According to BEEF-vdW, FeRu2 [P21/m] has a net magnetic moment μ of 0.00 μ_B/atom.

At the r2SCAN+D3(BJ) level, triclinic C₇H₆FN₃O₄S₂ [P1] ((001) in-plane biaxial strain of +2.4%, no out-of-plane cell relaxation) (remark: doubtful) shows a direction-averaged hole mass m_h (harmonic mean) of 4.940 m₀.

According to GGA-PBEsol, monoclinic Co₂Ir₃RhW₄ [C2] has a ΔH_f of -0.12 eV atom⁻¹.

According to WC, hexagonal LuPo (lutetium polonide) [P6₃/mmc] (remark: doubtful) has an average Fermi velocity of 4.220 10⁵ m/s.

At the LDA level, orthorhombic CuO₂Sr (-3.6% [001] uniaxial strain) shows a mean density of states in a window of roughly ±0.2 eV centred on E_F of 0.177 states/eV per atom.

At the PET-OMat-S (machine-learned potential) level, tetragonal Sr₃Tl [P4/mmm] shows an incompressibility of 15 GPa.

At the LAK level, tetragonal Ge₂HfMo₂Ta [P4mm] shows a mean density of states in a window of roughly ±0.2 eV centred on E_F of 0.706 states/eV per atom.

At the r2SCAN+SOC level, tetragonal FeLaSi [P4/nmm] (under biaxial strain of +1.5% in the (100) plane) shows a volume of 20.5 Å^3/atom.

According to MACE-MPA-0 (machine-learned potential), tetragonal GeNi₅Pb [P4/mmm] has a volume of 13.8 Å^3/atom.

At the LDA level, Nb12O29 [C2/m] (+0.8% biaxial strain in the (100) plane) shows a mean density of states in a window of roughly ±0.4 eV centred on E_F of 0.172 states/eV per atom.

According to PET-OMAD-S (machine-learned potential), tetragonal Li₈Pt [I4/mmm] has a volume of 16.7 Å^3/atom.

According to HSE06, orthorhombic LiNiY [Pmma] has a mean density of states in a window of roughly ±0.2 eV centred on E_F of 0.579 states/eV per atom.